r2SCAN+rVV10 gives a surface Rh atom (bonded to 9 Rh, and to C of the adsorbate; level with the adsorbate-free surface's top heavy atom; one of 3 alike) beside the adsorbed product of the step InMe3 → InMe2* + Me* on clean Rh(111) surface (θ = 1.01 nm⁻²) (remark: the product may have lower forms) a shortest Rh-Rh bond distance of 2.65 Å, a largest bonded Rh–Rh distance of 2.71 Å and a surface–adsorbate Rh–C bond length of 2.27 Å.